Calculated properties

Q: What does HISS+SOC give for Y on the Zr site in hexagonal ZrTe2 in P6_3mc (Y doping level: 25%)?
A: The DOS within ~0.4 eV of E_F is 0.212 states/eV per atom.